Computed values

Q: What does PET-OMat-S (machine-learned potential) give for rhombohedral Ga2Al3PBi4 (space group No. 160) (remark: without LO-TO splitting)?
A: The highest zone-center phonon frequency is 398 cm-1.

Task: estimate the RS-DDH+SOC result for orthorhombic BiVO4 (bismuth vanadium oxide) (space group No. 60).
Answer: calculated smallest direct gap 3.706 eV

Q: What does PBEsol+SOC give for FrLiHgS2 (space group I-4m2) (remark: doubtful: it includes the strain energy of another functional's geometry)?
A: The formation energy is -0.9 eV/atom.

Q: What does MGGAC give for monoclinic SrCoS2O8 (space group No. 12)?
A: The largest spin moment on one atom is 2.797 μB.

Q: What does HISS give for TaZnGaGe (space group I-4m2)?
A: The density of states within about 0.2 eV of the Fermi level is 0.274 states/eV per atom, the mean Fermi velocity is 4.850 10⁵ m/s, the shear modulus (Hill average) is 89.39 GPa, the Young's modulus (Hill average) is 223.4 GPa, the elastic constant C11 is 264.7 GPa and the elastic constant C12 is 143.2 GPa.

Q: What does r²SCAN give for 10H-SiC (space group No. 156) (at 8 GPa)?
A: The lattice constant a is 3.045 Å, the lattice constant c is 24.91 Å, the density is 3.330 g/cm³, the mean distance to the nearest neighbour is 1.864 Å, the shortest distance from Si to its first shell of neighbours is 1.863 Å and the longest distance from Si to its first shell of neighbours is 1.873 Å.
When SiC (α, P63mc) at ambient pressure is measured, the density is 3190 kg/m³ (ceramic). When SiC (α-SiC X, hexagonal, P3m1) at ambient pressure is measured, a = 3.079, c = 25.184 Å.

Task: estimate the mBEEF result for trigonal Ba3PbSn2O9 (barium lead tin oxide) (space group No. 164).
Answer: calculated smallest direct gap 0.483 eV

Task: estimate the PBEsol result for orthorhombic TiCoCu intermetallic (space group No. 63).
Answer: bulk modulus 184 GPa

Q: What does SCAN+rVV10 give for MnGe2I6 (space group C2/m) (remark: doubtful)?
A: The hole mass (harmonic mean over directions) is 0.673 m_e.

Task: estimate the M08-HX result for trigonal Zn4SSeTe2 (space group No. 156).
Answer: calculated smallest direct gap 3.951 eV

Task: estimate the HSE06 result for tetragonal Nb3Mo4Cu intermetallic (space group No. 139).
Answer: calculated band gap 0.0 eV

Q: What does HSE06 give for osbornite (TiN) (-2% biaxial strain in the (111) plane)?
A: The lowest optical phonon at the zone centre (negative if imaginary) is 572.1 cm⁻¹.